DFT results

When the etch step (*Si)GeH2(OH) → *Si(OH) + GeH2(g) (GeH2 leaving) on Si(111), with one H on each top Si atom (1.15 nm² cell) is calculated with HSE06-D3(BJ)//r2SCAN+rVV10 (remark: r2SCAN+rVV10 missed its lab check on desorption), the reaction energy (to the separated products) is 1.77 eV.
When As substituting for Hf in o-HfO₂ (No. 29) is calculated with r2SCAN with HSE06 band edges (remark: such peaks were too low in GaN; this method missed its lab check on levels), the emission peak if radiative (electron capture at charge +1) is 1.24 eV.
When Si on Se's site in free-standing monolayer 2H-WSe2 is calculated with dielectric-dependent range-separated hybrid r2SCAN, the highest stable charge is 0.00 e and the lowest stable charge is -1 e.
We ran rev-vdW-DF2 on Ti(HN(CH3)2)(N(CH3)2)CpN adsorbed on N/Ti-terminated TiN(100) (remark: some starts fell apart, so it may be short-lived) and found that its shortest bond from adsorbate Ti to surface Ti is 3.34 Å, its shortest bond from adsorbate N to surface Ti is 1.90 Å, its longest Ti-N bond length within the adsorbate is 2.18 Å, its longest C-N bond length within the adsorbate is 1.48 Å, its longest Ti-C bond length within the adsorbate is 2.55 Å and its longest C-C bond length within the adsorbate is 1.43 Å.
When an O atom (bonded to 2 Ga and 1 Zn; 3.16 Å from the defect) at an O vacancy holding two H (charge 0; as two H on metals; the missing O was bonded to 1 Ga and 2 Zn; nearest metals Zn at 1.5 Å, Zn at 2.7 Å, Zn at 2.8 Å, Zn at 3.5 Å and Ga at 3.5 Å) in glassy InGaZnO₄ is calculated with r2SCAN meta-GGA (remark: not checked against measurements; a learned potential made the glass; the structure isn't a minimum in HSE06; includes a lasting rearrangement of the glass; with the core hole its sign may differ), the initial-state O 1s binding-energy shift (relative to its element's mean in the defect-free film) is 0.02 eV and the initial-state O 1s binding-energy shift (relative to the same atom without the defect) is -0.07 eV.
We ran r2SCAN+rVV10 on the etch step *AlF + *F → AlF2(g) (the Al is an adatom, and takes F from the terrace) on RuAl(110) with 1.0 fluorine atoms per square nanometre on the terrace (lateral cell area of 1.00 nm²) (remark: not checked against measurements; r2SCAN+rVV10's magnetism here may be an artefact) and found that its reaction energy (to the adsorbed products, before desorption) is -0.34 eV.
When dissociative ionization of gas-phase SnClBr by electron impact to give SnBr⁺ + Cl + 2e⁻ is calculated with PBE0-D3(BJ)//ωB97X-D3(BJ) (remark: not checked against measurements), the thermochemical threshold energy at 0 K is 10.99 eV.
When an In atom (bonded to 6 O; 2.53 Å from the defect) at interstitial H (charge +1; as a hydroxyl; nearest metals Zn at 2.5 Å, Zn at 2.5 Å, In at 2.5 Å, Ga at 2.8 Å and Ga at 2.8 Å) in amorphous indium gallium zinc oxide with an atomic ratio of In:Ga:Zn = 4:2:3 is calculated with LAK on r2SCAN geometries (remark: such values missed their lab check, which had only other elements; a learned potential made the glass), the quadrupole coupling C_Q of ¹¹⁵In is -367 MHz.
When Mn at the Σ9 (221)[1-10] symmetric tilt grain boundary in fcc Cu (one solute atom per 0.77 nm²) is calculated with RPBE (remark: the same calculation in r2SCAN missed its lab check), the segregation energy from a substitutional site in bulk Cu (negative if bound) (most stable site) is -0.04 eV.
We ran G₀W₀@r2SCAN + r2SCAN+rVV10 relaxation energies on Au substituting for Mo in molybdenite (MoS₂) (No. 194) (remark: spin-orbit coupling matters here, and is left out; less sure for a partly filled d or f shell; a doubtful quasiparticle; not converged with the cell's size; not checked against measurements) and found that its transition level above valence band (0/-1) is 0.81 eV.
When the precursor complex for gas-phase conversion of CH₃CH₂SH and Si(O)(OSiH₃)₃ into CH₂CH₂SH and Si(OH)(OSiH₃)₃ (doublet; second reactant: a molecular model of a non-bridging oxygen, which is an Si-O radical; surface modeled: silica) is calculated with ωB97M-V//ωB97X-D3(BJ) (remark: not checked against measurements), the enthalpy at 298 K relative to the separated reactants is -67.4 kJ/mol.
We ran CCSD(T)//ωB97X-D3(BJ) on the gas-phase electron-impact dissociative ionization e + MnH(CO) → MnH⁺ + CO + 2e (remark: not checked against measurements; spin-contaminated) and found that its thermochemical threshold energy at 0 K is 7.53 eV.
We ran r2SCAN+rVV10 on a free-standing α-Al₂O₃(011̄2) slab (corundum, R3̄c) with 10 cation layers (orientation given in the axes of a 4.8 × 4.8 × 13.0 Å cell, both faces clean) (remark: not checked against measurements) and found that its mean cation Bader charge in cation layer 1 (counted from the surface, mean of both faces) is 2.50 e, its mean cation Bader charge in cation layer 2 (counted from the surface, mean of both faces) is 2.51 e, its mean cation Bader charge in cation layer 3 (counted from the surface, mean of both faces) is 2.52 e, its mean cation Bader charge in cation layer 4 (counted from the surface, mean of both faces) is 2.52 e and its mean cation Bader charge in cation layer 5 (counted from the surface, mean of both faces) is 2.52 e.
When decomposition of chemisorbed OH into hydrogen and oxygen adatoms on Rh(111) pre-covered with 9.9 oxygen atoms per nm² (simulation cell of 1.01 nm² in the surface plane) is calculated with harmonic transition-state theory on optB88-vdW//rev-vdW-DF2 (remark: the same calculation in rev-vdW-DF2 missed its lab check on clean surfaces' barriers; the layer rearranges into a higher form than its reference, and a lower one may exist; the search may have missed a lower arrangement of the layer), the log10 of the forward rate constant in s⁻¹ (200 °C) is -0.5, the log10 of the forward rate constant in s⁻¹ (300 °C) is 1.9 and the log10 of the forward rate constant in s⁻¹ (400 °C) is 3.6.
When the band of the rock of CH3 bonded to Si (the highest in wavenumber of 3 such; 3 modes per cell) at the reacting site after the step O-H* + SiMe3(OEt) → O-SiMe3* + EtOH on amorphous SiO2 with 4.1 OH per nm² (1.5 nm² cell) is calculated with rev-vdW-DF2 (remark: such values missed their lab check in r2SCAN+rVV10; one small patch, and a learned potential made the glass; the product may have lower forms), the harmonic wavenumber (intensity-weighted mean) is 846 cm-1.
We ran PBEsol ΔSCF on r2SCAN+rVV10 geometries on a B atom (bonded to 3 Cl, and to N of the surface) of intact adsorbed BCl3 on AlN(0001), with NH2 on three in four of the top Al atoms and NH3 on the rest (coverage 1.00 per nm²) (remark: not checked against measurements; the slab has an unscreened polarization field) and found that its core-level B 1s binding-energy shift (relative to B bonded to 3 Cl in gaseous BCl3) is -3.37 eV.
We ran r2SCAN+rVV10//rev-vdW-DF2 on Ru(C₂H₅)(CO)* → Ru(CO)* + C₂H₅* on Ru(101̄1) (remark: this method puts whole depositions too far uphill) and found that its reaction energy (each species adsorbed separately) is -0.17 eV.
When V on Si's site in 4H-SiC (P63mc) (4H polytype, quasi-cubic (k) Si site, charge +1, no free-carrier scattering, averaged over directions) is calculated with HSE06 (partly with r2SCAN force constants) + T-matrix and Boltzmann transport (remark: the same calculation in r2SCAN missed its lab check on dopants that give free carriers; the defect's scattering is probably a little low; from a small supercell, whose images affect the defect strongly), the lattice thermal conductivity at 300 K (1e17 defects/cm³) is 471 W/(m K), the lattice thermal conductivity at 300 K (1e18 defects/cm³) is 465 W/(m K), the lattice thermal conductivity at 300 K (1e19 defects/cm³) is 418 W/(m K), the lattice thermal conductivity at 300 K (1e20 defects/cm³) is 267 W/(m K) and the lattice thermal conductivity at 300 K (1e21 defects/cm³) is 117 W/(m K).
We ran r2SCAN on HSE06 geometries on interstitial C in monoclinic ZrO2 (P21/c) (charge -1, spin 1/2, about C1 symmetry, nucleus: O with 3 Zr at 2.06 to 2.10 Å, 3.58 Å from the atom with the most spin) (remark: this charge is never the stable one) and found that its quadrupole coupling eQVzz/h of ¹⁷O is -0.93 MHz and its net spin on the atom (in its Voronoi cell) is 0.020 electrons.
When the gas-phase ion-pair formation e⁻ + Hf(NEtMe)3 → Hf(NEtMe)2⁺ (rearranged) + NEtMe⁻ + e⁻ is calculated with PBE0-D3(BJ)//ωB97X-D3(BJ) (remark: not checked against measurements), the thermochemical threshold energy at 0 K is 8.47 eV.
We ran ωB97M-V//ωB97X-D3(BJ) on the gas-phase ion-pair formation e⁻ + TaO(OMe)2 → TaO(OMe)⁺ + OCH3⁻ + e⁻ (remark: not checked against measurements) and found that its thermochemical threshold energy at 0 K is 10.84 eV.
We ran PBEsol ΔSCF on HSE06 geometries on an O atom (bonded to 1 Si at 1.60 Å and 1 Hf at 1.94 Å with an angle of 104°; 0.5 Å into the amorphous SiO2 from the SiO2/HfO2 interface nearest the channel's upper face) in a stack of HfO2/SiO2 on Si(001) (model 2) (remark: atoms' shifts narrowly missed their lab check; one small model of the interface; a final state kept from drawing electrons into an empty level) and found that its core-level O 1s binding-energy shift (relative to the mean line inside the amorphous SiO2 on the channel's upper face) is -1.21 eV, its initial-state part of the O 1s shift (relative to the mean line inside the amorphous SiO2 on the channel's upper face) is -0.69 eV and its final-state (screening) part of the O 1s shift (relative to the mean line inside the amorphous SiO2 on the channel's upper face) is -0.52 eV.
When MoHF₅* → MoF₅* + H* on Mo(110) is calculated with harmonic transition-state theory on optB88-vdW//rev-vdW-DF2 (remark: the same calculation in rev-vdW-DF2 missed its lab check on barriers; the barrier may be too low, as DFT didn't follow the whole path), the log10 of the forward rate constant in s⁻¹ (200 °C) is 8.1, the log10 of the forward rate constant in s⁻¹ (300 °C) is 9.1, the log10 of the forward rate constant in s⁻¹ (400 °C) is 9.7 and the log10 of the backward rate constant in s⁻¹ (300 °C, per site at unit coverages) is 1.0.
We ran r2SCAN meta-GGA on a Ga atom (bonded to 5 O at 1.85 to 2.03 Å) in glassy Ga₂O₃ (quenched, defect-free, sample ID 3) (remark: such values missed their lab check; a learned potential made the glass) and found that its quadrupole coupling C_Q of ⁷¹Ga is -19.8 MHz and its field-gradient asymmetry η is 0.78.
When gaseous AgF2 (name: silver difluoride) is calculated with r2SCAN-D4//ωB97X-D3(BJ) (remark: not checked against measurements), the vertical electron affinity is 4.02 eV, the adiabatic electron affinity is 4.19 eV and the anion vertical detachment energy is 4.43 eV.
When the step running along the [001] direction on the (110) facet of WSi₂ (tungsten silicide) (C11b structure, unreconstructed, one layer high, from the vicinal (310) surface with terraces 4.5 Å wide) is calculated with DFT (PBEsol) (remark: the same calculation in r2SCAN+rVV10 missed its lab check), the step formation energy per period is 1363 meV and the step formation energy per length is 174.3 meV/Å.
When gaseous GeCl2(NMe3) (name: dichloro(trimethylamine)germanium) is calculated with ωB97M-V without VV10//ωB97X-D3(BJ), the dipole moment is 6.09 D.
We ran rev-vdW-DF2 on the reaction TiCpCl3* + Si* → TiCpCl2* + SiCl* on Si-terminated C49-TiSi2(021) (axes a < c < b) (remark: a lower path, on which other bonds change too, may exist; the barrier may be too low, as DFT didn't follow the whole path) and found that its Ti-Cl distance in the transition state (breaking bond) is 2.45 Å, its Cl-Si distance in the transition state (forming bond) is 2.32 Å, its magnitude of the transition state's imaginary frequency (rigid slab) is 24 cm-1, its net Bader charge on the adsorbate in the transition state is -0.37 e and its zero-point correction to the forward barrier is 0.02 eV.
When Mg-substituted GaAs (F-43m, Ga-site dopant fraction 6.25%, dopant concentration 1.4×10²¹ cm⁻³) (neutral dopants in a periodic supercell, undoped r2SCAN lattice parameters, without SOC) is calculated with LAK on r2SCAN geometries (remark: not checked against measurements), the number of free holes per dopant is 1.
When the Si vacancy in CaSi₂ (calcium silicide) (No. 166) is calculated with PBEsol + transition-state theory with r2SCAN vibrations (remark: the same calculation in r2SCAN missed its lab check on diffusion in compounds), the log10 of the defect's own diffusion coefficient in cm²/s at 300 °C (in the basal plane) is -3.0.
We ran ωB97M-V//ωB97X-D3(BJ) on gaseous RuCpH(CO)2 (name: dicarbonyl(cyclopentadienyl)hydridoruthenium) (remark: not checked against measurements; the ion is at best metastable) and found that its anion vertical detachment energy is 1.02 eV.
When the reaction Ge2H6 → Ge2H5* + H* (with the H going to the surface's N, opening one of the surface's Si-N bonds) on amorphous Si₃N₄, surface groups: 4.3 NH₂/nm² + 4.3 NH/nm² (lateral cell area: 1.16 nm²) is calculated with r2SCAN+rVV10 (remark: this method missed its lab check on barriers; its edge-sharing tetrahedra may be unusually reactive; one patch of a glass that a learned potential made; the slab has a lower form), the activation barrier (from the adsorbed state) is 0.85 eV and the transition-state energy (relative to the separated reactants) is 0.35 eV.